LAK predicts that Sn [Pm-3m] has an average DOS within approximately ±0.4 eV of the Fermi level of 0.584 states/eV per atom. PBEsol predicts that HfTa2WC4 [R3m] has an average DOS within approximately ±0.4 eV of the Fermi level of 0.304 states/eV per atom. LDA predicts that Al7Pd3 [No. 229] (remark: doubtful) has an average DOS within approximately ±0.4 eV of the Fermi level of 0.250 states/eV per atom. PBE gives CoIr7Sc4 [No. 12] (+2.4% strain along [001], no Poisson relaxation) an average DOS within approximately ±0.4 eV of the Fermi level of 0.880 states/eV per atom. PBE gives Cd2SSe [P3m1] (at 10 GPa) an average DOS within approximately ±0.4 eV of the Fermi level of 0.126 states/eV per atom. PBE+D3(BJ) predicts that TiW2MoS8 [P3m1] (+1.5% uniaxial strain along [11-20]) has an average DOS within approximately ±0.4 eV of the Fermi level of 0.136 states/eV per atom, an E(ε) − E(0) of 2.264 meV per atom and a σ_uniaxial (tensile > 0) of 2.876 GPa. PW91 gives Ni2Co2RuSi10 [No. 107] ((001) biaxial strain, ε = -1.5%) an average DOS within approximately ±0.4 eV of the Fermi level of 0.284 states/eV per atom. PBE predicts that VWO4 [No. 10] has an average DOS within approximately ±0.4 eV of the Fermi level of 0.469 states/eV per atom and a largest atomic spin magnetic moment of 1.309 μB. PBE gives Pt3Cu6TaTi2 [No. 25] an average DOS within approximately ±0.4 eV of the Fermi level of 1.047 states/eV per atom. PBEsol gives Co2NiSi6 [C2/c] an average DOS within approximately ±0.4 eV of the Fermi level of 0.233 states/eV per atom and a total energy with respect to the Immm-ordered phase of -0.030 meV per atom. LDA predicts that WNb3S7Se [P3m1] (+1% biaxial strain in the (0001) plane) (remark: doubtful) has an average DOS within approximately ±0.4 eV of the Fermi level of 0.538 states/eV per atom. r2SCAN predicts that Mn3Co2PtGe6 [Cmmm] has an average DOS within approximately ±0.4 eV of the Fermi level of 0.381 states/eV per atom, a spin polarization near E_F of -6.13 % and a largest atomic spin magnetic moment of 2.380 μB. PBEsol gives Sr4SbNbO8 [C2/m] (remark: doubtful) an average DOS within approximately ±0.4 eV of the Fermi level of 0.141 states/eV per atom. PBE gives Al10CuMo [No. 148] an average DOS within approximately ±0.4 eV of the Fermi level of 0.498 states/eV per atom. RPBE gives VTaCN [No. 157] (under uniaxial strain of +0.75% in the [11-20] direction) an average DOS within approximately ±0.4 eV of the Fermi level of 0.625 states/eV per atom. PBEsol gives Ni6GeSi5 [No. 25] ((001) biaxial strain, ε = -2.4%) an average DOS within approximately ±0.4 eV of the Fermi level of 0.277 states/eV per atom, an E(ε) − E(0) of 13.96 meV per atom and a mean in-plane stress σ_∥ (positive = tensile) of -7.758 GPa. r2SCAN predicts that VTiW2O8 [No. 35] has an average DOS within approximately ±0.4 eV of the Fermi level of 0.354 states/eV per atom. r2SCAN gives W3MoSe2Te6 [Pm] an average DOS within approximately ±0.4 eV of the Fermi level of 0.244 states/eV per atom. revPBE predicts that W2TaMoP4 [P-6m2] has an average DOS within approximately ±0.4 eV of the Fermi level of 0.403 states/eV per atom. optB88-vdW predicts that RhRu5 [No. 25] has an average DOS within approximately ±0.4 eV of the Fermi level of 0.937 states/eV per atom. GFN1-xTB (tight binding) gives W3NbSe8 [No. 44] an average DOS within approximately ±0.4 eV of the Fermi level of 0.359 states/eV per atom. PBEsol gives Ti2WHfO8 [No. 47] (remark: doubtful) an average DOS within approximately ±0.4 eV of the Fermi level of 0.437 states/eV per atom. LDA predicts that Ge2BiSb3Te8 [R3m] (-0.5% biaxial strain in the (0001) plane) has an average DOS within approximately ±0.4 eV of the Fermi level of 0.401 states/eV per atom. WC predicts that ordered TiGa0.5Al0.5 [No. 25] (+3% strain along [100], no Poisson relaxation) has an average DOS within approximately ±0.4 eV of the Fermi level of 0.788 states/eV per atom. PBE gives TiRuNi2Si8 [Cmmm] (at 12 GPa) an average DOS within approximately ±0.4 eV of the Fermi level of 0.291 states/eV per atom. r2SCAN+D3(BJ) gives Mo2Re2SSe7 [P3m1] (at 6 GPa) an average DOS within approximately ±0.4 eV of the Fermi level of 0.511 states/eV per atom. PBEsol gives Co3NiSi8 [Cmmm] (-3% biaxial strain in the (001) plane) an average DOS within approximately ±0.4 eV of the Fermi level of 0.259 states/eV per atom and a mean in-plane stress σ_∥ (positive = tensile) of -11.59 GPa. PBEsol gives In2AgNi [No. 12] an average DOS within approximately ±0.4 eV of the Fermi level of 0.400 states/eV per atom. LDA predicts that ordered W0.5Mo0.5N [No. 156] (P3m1 ordered phase, 12% dissimilar pairs) has an average DOS within approximately ±0.4 eV of the Fermi level of 0.364 states/eV per atom. LDA predicts that WKCsF6 [No. 119] (remark: doubtful) has an average DOS within approximately ±0.4 eV of the Fermi level of 0.844 states/eV per atom. rev-vdW-DF2 predicts that MoTiZr2Se8 [No. 10] has an average DOS within approximately ±0.4 eV of the Fermi level of 0.473 states/eV per atom. AM05 predicts that Hf4CN3 [No. 12] (C2/m ordered phase, 46% dissimilar pairs) has an average DOS within approximately ±0.4 eV of the Fermi level of 0.247 states/eV per atom.